First-principles data

[DFT-r2SCAN] Mg2PtGa8 [P4/mmm]: Pt 5d orbital occupancy per atom = 8.9, occupied Pt 5d band center relative to the Fermi level = -4.45 eV, Ga 4s orbital occupancy per atom = 1.2, occupied Ga 4s band center relative to the Fermi level = -6.09 eV, Ga 4p orbital occupancy per atom = 2.2, occupied Ga 4p band center relative to the Fermi level = -4.04 eV
[DFT-r2SCAN] rhombohedral perovskite lanthanum aluminate: O 2p orbital occupancy per atom = 5.0, occupied O 2p band center relative to the valence band maximum = -2.14 eV
[r²SCAN+U] monoclinic KFe(SO5)(SO4) [P21/m]: K 3p orbital occupancy per atom = 6.0, occupied K 3p band center relative to the valence band maximum = -11.99 eV, Fe 3d orbital occupancy per atom = 5.7, occupied Fe 3d band center relative to the valence band maximum = -6.36 eV, S 3p orbital occupancy per atom = 1.2, occupied S 3p band center relative to the valence band maximum = -7.35 eV
[DFT-r2SCAN] tetragonal Ti3Ir2Pt [P4/mmm]: Ti 3d orbital occupancy per atom = 2.8, occupied Ti 3d band center relative to the Fermi level = -2.59 eV, Ir 5d orbital occupancy per atom = 7.9, occupied Ir 5d band center relative to the Fermi level = -3.65 eV, Pt 5d orbital occupancy per atom = 8.9, occupied Pt 5d band center relative to the Fermi level = -4.15 eV